Computed values

Formula	Space group	Method	Vzz at the Na nucleus [×10²¹ V/m²]	Sodium electric field gradient (EFG) asymmetry parameter	Na quadrupolar coupling constant CQ (absolute value) [MHz]	Highest Na NQR frequency [MHz]	Vzz at the V nucleus [×10²¹ V/m²]	Vanadium electric field gradient (EFG) asymmetry parameter
NaVI₄	No. 2	r2SCAN+U+rVV10	-0.33	0.33	0.836	0.425	-6.73	0.41